| Formula | Symmetry | System | Functional | Remark | Formation energy [eV per atom] | measured |
|---|---|---|---|---|---|---|
| InGa2Al3P6 | P31m | - | r2SCAN+D3(BJ) | - | -0.6 | - |
| MoRu | Amm2 | - | PBE | doubtful: it includes the strain energy of another functional's geometry | 0.2 | - |
| TaWN2 | Pmm2 | ordered Pmm2 structure with 17% unlike-atom pairs | PBEsol | - | -0.8 | - |
| CaHg2ZrS4 | Pc | - | PBEsol | - | -1.1 | - |
| GaAl5N6 | Pm | - | PET-OMAD-S (machine-learned potential) | - | -1.3 | - |
| Ga4NPAs2 | Amm2 | ordered Imm2 structure with 50% unlike-atom pairs | SCAN | doubtful: it includes the strain energy of another functional's geometry | -0.2 | - |
| CaCdIn10 | P6/mmm | - | PBE | - | 0.0 | - |
| ordered CuCd0.5Zn0.5O2 | P4/mmm | - | PBEsol | - | -0.7 | - |
| cubic PbTiO3 | Pm-3m | started as Pmmm | r2SCAN | doubtful: it includes the strain energy of another functional's geometry | -2.6 | PbTiO3 (macedonite, P4mm): formation enthalpy = -1198.7 kJ/mol (298.15 K) |
| zinc metasilicate | C2/m | - | MACE-MPA-0+D3(BJ) (machine-learned potential) | - | -2.4 | ZnSiO3 (phase not stated): formation enthalpy = -1260 kJ/mol (298 K) |
| TaSn4S9Se | P3m1 | - | SevenNet-0 (machine-learned potential) | doubtful: it includes the strain energy of another functional's geometry | -0.5 | - |
| Zr3Ti2Si3 | P63/mcm | - | MACE-MPA-0 (machine-learned potential) | - | -0.8 | - |
| K2Na3I5 | I4/mmm | - | PBEsol | - | -1.5 | - |
| BaPd2PSb | P4mm | - | PET-MAD-S 1.6 (machine-learned potential) | - | -0.8 | - |
| TiSiC2 | P63mc | - | PET-MAD-S 1.6 (machine-learned potential) | - | -0.3 | - |
| MgZn2S3 | Cm | ordered Cm structure | PBEsol+D3(BJ) | doubtful: it includes the strain energy of another functional's geometry | -1.1 | - |